DFT results

* an O vacancy with added H near the interface of monoclinic HfO2(001) on amorphous SiO2, 0.6 Å into the amorphous SiO2 from interface 1: HSE06 (remark: one site in one model; the passivant doesn't stay bonded at the defect) net spin magnetic moment in charge state +2 1 μ_B, shortest bond length of the H atom, to O, charge state +2 0.965 Å, intrinsic atomic orbital (IAO) partial charge of H in charge state +2 0.43 e, highest Hirshfeld atomic spin density, on Hf, q = +2 0.36 μ_B
* V_Si near the SiO2/4H-SiC(11-20) interface, 6.8 Å into the 4H-SiC from interface 1, at a site bonded to 4 C: HSE06 (remark: one site in one model) net spin magnetic moment in charge state -2 2 μ_B, d_min(C–C) across the vacancy, q = -2 3.28 Å, highest Hirshfeld atomic spin density, on C, q = -2 0.54 μ_B